Calculated properties

We ran transition-state theory on rev-vdW-DF2//r2SCAN+rVV10 on the reaction GeH3* → GeH2* + H* (decomposition of an adsorbed fragment; the group's H moves to a surface Ge atom that is three or more bonds from its site, and its Ge atom bonds to a surface Ge atom that is two bonds from its site) at the two atoms of one dimer (Ge-GeH3 and Ge-H) on (001)-(2×1) surface of Si with a Ge surface layer one atom thick, clean away from the reaction site (in-plane supercell area 2.36 nm²) (remark: r2SCAN+rVV10 missed its lab check on barriers; a state with two lone dangling bonds may have a lower, spin-polarized form) and found that its log10 of the rate constant in s⁻¹ at 400 °C is 6.0, its log10 of the rate constant in s⁻¹ at 600 °C is 7.4, its log10 of the rate constant in s⁻¹ at 800 °C is 8.3 and its log10 of the rate constant in s⁻¹ at 1000 °C is 8.9.

When the reaction Si-H* + SiH2Me2 → Si-SiHMe2* + H2 (ligand exchange on a hydrogen-ended surface) on Si(100)-(2×1), with one H on each dimer atom (1.18 nm² cell) is calculated with transition-state theory on r2SCAN+rVV10 (remark: not checked against measurements), the base-10 logarithm of the forward reaction rate constant (s⁻¹) from the adsorbed complex at 300 °C is -7.0 and the base-10 logarithm of the forward reaction rate constant (s⁻¹) from the adsorbed complex at 400 °C is -4.0.

When the ligand transfer F* + TiCl4 → Cl* + TiFCl3, which hands Cl to a top Sc atom (originally bonded to 6 F) on ScF3(100) at its sixfold site (1.62 nm² cell) is calculated with transition-state theory on ωB97M-V//r2SCAN+rVV10 (remark: r2SCAN+rVV10 missed its lab check on barriers; a higher saddle may lie on the way; a lower path may exist; the products lie above the transition state), the log10 of the surface reaction rate constant in s⁻¹ at 150 °C, from the adsorbed state is 3.9, the log10 of the surface reaction rate constant in s⁻¹ at 250 °C, from the adsorbed state is 5.7 and the log10 of the surface reaction rate constant in s⁻¹ at 350 °C, from the adsorbed state is 6.9.

We ran transition-state theory on RPBE//r2SCAN+rVV10 on the reaction Me* + H* → CH4 (ligand's removal by adsorbed hydrogen; following CH4 → Me* + H*) on bare Cu(111) (0.88 nm² cell) (remark: not checked against measurements) and found that its log10 of the rate constant in s⁻¹ at 100 °C is 4.5, its log10 of the rate constant in s⁻¹ at 200 °C is 6.4, its log10 of the rate constant in s⁻¹ at 300 °C is 7.7 and its log10 of the rate constant in s⁻¹ at 400 °C is 8.6.